Calculated properties

According to PBEsol, KTlGeCl5Br in No. 44 has an average electronic part of the relative permittivity of 3.818 and a long-wavelength refractive index n∞ averaged over polarisation directions of 1.954.
At the r²SCAN level, orthorhombic lanthanum gallate shows an average electronic part of the relative permittivity of 4.631 and a long-wavelength refractive index n∞ averaged over polarisation directions of 2.152.
At the PBEsol level, In2Al3PAs4 in No. 119 (at p = 2 GPa) (remark: doubtful) shows an average electronic part of the relative permittivity of 10.64 and a long-wavelength refractive index n∞ averaged over polarisation directions of 3.263.
According to PBEsol, potassium calcium bismuth arsenide (K2Ca2BiAs) in No. 99 (biaxially strained by -0.75% in the (001) plane) (remark: doubtful) has an average electronic part of the relative permittivity of 6.585 and a long-wavelength refractive index n∞ averaged over polarisation directions of 2.566.
At the HLE16 level, potassium strontium tin sulfide (K2SrSnS4) in No. 121 (biaxially strained by -3% in the (001) plane) shows an average electronic part of the relative permittivity of 3.776, a long-wavelength refractive index n∞ averaged over polarisation directions of 1.943 and a Δn (ne − no) of 0.099.
According to PBEsol, Sr2BiSbO6 in No. 148 has an average electronic part of the relative permittivity of 5.133, a long-wavelength refractive index n∞ averaged over polarisation directions of 2.266 and a Δn (ne − no) of -0.101.
At the PBEsol level, ZnGa2STeSe2 in No. 1 shows an average electronic part of the relative permittivity of 8.366 and a long-wavelength refractive index n∞ averaged over polarisation directions of 2.893.
According to PBEsol, Ba4N2HCl in No. 166 (remark: doubtful) has an average electronic part of the relative permittivity of 6.066 and a long-wavelength refractive index n∞ averaged over polarisation directions of 2.463.
Experimentally, unstrained ZnTe (F-43m) has an electronic permittivity of 7.28 (300 K) and a refractive index of 2.79 (at 1000 nm, 298 K). According to PBEsol, sphalerite zinc telluride (uniaxial strain ε = -0.8% along [111]) (remark: doubtful) has an average electronic part of the relative permittivity of 9.099 and a long-wavelength refractive index n∞ averaged over polarisation directions of 3.016.
According to PBEsol, FrMgI3 in P63/mmc has an average electronic part of the relative permittivity of 3.894, a long-wavelength refractive index n∞ averaged over polarisation directions of 1.973 and a Δn (ne − no) of 0.010.
According to PBEsol, InAlTe3 in P21/m (remark: doubtful) has an average electronic part of the relative permittivity of 9.014 and a long-wavelength refractive index n∞ averaged over polarisation directions of 3.002.
At the PBEsol level, strontium lead sulfide (SrPb5S6) in No. 12 (remark: doubtful) shows an average electronic part of the relative permittivity of 13.32 and a long-wavelength refractive index n∞ averaged over polarisation directions of 3.650.
At the PBEsol level, KMgZnBO3Cl2 in R3 shows an average electronic part of the relative permittivity of 2.386, a long-wavelength refractive index n∞ averaged over polarisation directions of 1.545 and a Δn (ne − no) of -0.018.
At the PBEsol level, ordered Sn0.75Ge0.25O2 in No. 71 (remark: doubtful) shows an average electronic part of the relative permittivity of 4.726 and a long-wavelength refractive index n∞ averaged over polarisation directions of 2.174.
According to r2SCAN+D3(BJ), HfZrGe2O8 in No. 119 has an average electronic part of the relative permittivity of 4.081, a long-wavelength refractive index n∞ averaged over polarisation directions of 2.020 and a Δn (ne − no) of 0.098.
At the r2SCAN+D3(BJ) level, bismuth niobate (BiNbO4) in No. 36 (biaxially strained by +2% in the (001) plane) shows an average electronic part of the relative permittivity of 5.955 and a long-wavelength refractive index n∞ averaged over polarisation directions of 2.440.
According to r²SCAN, K2In2SiGe3O12 in No. 1 has an average electronic part of the relative permittivity of 3.185 and a long-wavelength refractive index n∞ averaged over polarisation directions of 1.785.
According to PBEsol, BeZn3Te2S2 in C2 has an average electronic part of the relative permittivity of 7.530 and a long-wavelength refractive index n∞ averaged over polarisation directions of 2.744.
According to PBEsol, barium cadmium magnesium telluride (BaCdMgTe3) in No. 63 (remark: doubtful) has an average electronic part of the relative permittivity of 9.409 and a long-wavelength refractive index n∞ averaged over polarisation directions of 3.067.
According to PBEsol, Mg2SiSe4 in No. 121 has an average electronic part of the relative permittivity of 5.219, a long-wavelength refractive index n∞ averaged over polarisation directions of 2.285 and a Δn (ne − no) of -0.002.
According to PBEsol, HgGaAlTe3Se in No. 1 (remark: doubtful) has an average electronic part of the relative permittivity of 10.18 and a long-wavelength refractive index n∞ averaged over polarisation directions of 3.191.
According to r²SCAN, ordered Mg0.5Cd0.5S in No. 7 has an average electronic part of the relative permittivity of 4.835 and a long-wavelength refractive index n∞ averaged over polarisation directions of 2.199.
At the r²SCAN level, Ca3SbBr2Cl in P4/mmm shows an average electronic part of the relative permittivity of 4.407, a long-wavelength refractive index n∞ averaged over polarisation directions of 2.099 and a Δn (ne − no) of 0.041.
At the BLYP level, antifluorite dimagnesium carbide (+3% (001) biaxial strain, out-of-plane dimension fixed) (remark: doubtful) shows an average electronic part of the relative permittivity of 9.237 and a long-wavelength refractive index n∞ averaged over polarisation directions of 3.039.